crystal; space group; system; theory; remark; calculated band gap [eV]; experimental value
BiRu2AlO6; R3; -; revTPSS; -; 0.00; -
tetragonal Fe₄Ni; I4/mmm; -; GGA-PBEsol; -; 0.00; -
trigonal ordered WS₀.₇₅Se₁.₂₅; P3m1; -1% biaxial strain in the (0001) plane; HSE06@PBE; -; 1.16; -
trigonal Si₂CGe; P3m1; +2% biaxial strain in the (10-10) plane, other dimensions held; LDA; -; 0.00; -
tetragonal RuNiGa₂; P4/mmm; +4.5% shear strain between [100] and [001]; r²SCAN; -; 0.00; -
8H-SiC; P6₃mc; -; optB86b-vdW; -; 1.81; band gap = 2.86 eV (8H, indirect, exciton gap)
delta2-MoN; -; -0.5% uniaxial strain along [0001]; WC; -; 0.00; unstrained MoN (phase not stated): band gap = 0 eV (a metal, no gap)
TlAlSb2; P-4m2; +4.5% shear strain between [100] and [001]; r²SCAN; -; 0.00; -
tetragonal BiAlO₃; I4/mcm; on the lattice of InAlO3; HSEsol; -; 2.69; -
Cs2SnI6; Fm-3m; -; SCAN; -; 0.17; -
trigonal ordered W₀.₅Mo₀.₅S₁.₅Se₀.₅; P3m1; at 3 GPa; GW (G₀W₀@LDA); doubtful; 1.14; -
ferroelectric orthorhombic ZrO₂; -; -; HSE06@PBE; -; 5.87; ZrO2 (phase not stated): band gap = 5.8 eV (indirect)